First-principles data

| crystal | case | method | remark | Eb(F) at EF = EV of a-HfO2 (vs. free F atom, Eb > 0 means bound) [eV] | binding energy Eb referenced to an isolated F atom, positive for a bound state, for the Fermi level at the middle of the amorphous HfO2 band gap [eV] |
|---|---|---|---|---|---|
| V_O–F complex near the a-HfO2/a-Al2O3 interface | 0.9 Å deep in a-Al2O3, measured from interface 1 | r2SCAN meta-GGA | one site in one model; a lower structure may be missing; not checked against measurements | 4.53 | 6.76 |